Within PBEsol on HSE06 geometries, Sc on Al's site next to interstitial N in wurtzite AlN (space group P63mc) (charge +2, spin 1/2, about Cs symmetry, nucleus: Al with 4 N at 1.83 to 1.93 Å, 1.93 Å from the atom with the most spin, mean of 2 alike) is found to have an e²qQ/h of ²⁷Al of 17.6 MHz and a net spin within the atom's Voronoi cell of 0.030 electrons.

Y at the Zr position complexed with Al at the Hf position (YZr–AlHf) in ordered Hf$_{0.5}$Zr$_{0.5}$O$_2$ (space group Pc) (polar orthorhombic phase, Hf and Zr in alternate (001) planes, charge -1, spin 1/2, about C1 symmetry, nucleus: Al with 6 O at 1.91 to 2.02 Å, part of the defect, 1.93 Å from the atom with the most spin) was studied in r²SCAN on HSE06 geometries (remark: this charge is never the stable one), where its e²qQ/h of ²⁷Al equals 3.09 MHz and its net spin within the atom's Voronoi cell equals -0.009 electrons.